1. anatase HfO2 (No. 141): LDA energy relative to the P21/c structure 71.15 meV/atom